First-principles data

monoclinic InGaZnO4 [P2/m, No. 10], S replacing O, Ga and Zn ordered in rows, charge +3, spin 1/2, on the O site with 3 In and 1 Zn at a mean 2.12 Å, about C1 symmetry, nucleus: S with 1 O at 1.63 Å, 1 Zn at 2.37 Å and 1 In at 2.49 Å, part of the defect and with the most spin by HSE06 (remark: this charge is never the stable one; the isotropic part lacks core polarization) => smallest-magnitude principal value of the ³³S hyperfine tensor 21.0 MHz, ³³S A-tensor eigenvalue with the middle absolute value 24.2 MHz, largest-magnitude principal value of the ³³S hyperfine tensor 187 MHz
m-HfO2, S replacing O, charge +3, spin 1/2, on the O site with 3 Hf at a mean 2.08 Å, about C1 symmetry, nucleus: S with 2 O at 1.70 to 1.98 Å and 3 Hf at 2.49 to 2.84 Å, part of the defect and with the most spin by HSE06 (remark: this charge is never the stable one; the isotropic part lacks core polarization) => smallest-magnitude principal value of the ³³S hyperfine tensor 169 MHz, ³³S A-tensor eigenvalue with the middle absolute value 178 MHz, largest-magnitude principal value of the ³³S hyperfine tensor 329 MHz
diamond cubic Si [Fd-3m], S on Si's site, charge +1, spin 1/2, about C3v symmetry, nucleus: S with 4 Si at 2.42 to 2.46 Å, part of the defect, 2.45 Å from the atom with the most spin by HSE06 (remark: the isotropic part lacks core polarization) => smallest-magnitude principal value of the ³³S hyperfine tensor 326 MHz, ³³S A-tensor eigenvalue with the middle absolute value 326 MHz, largest-magnitude principal value of the ³³S hyperfine tensor 327 MHz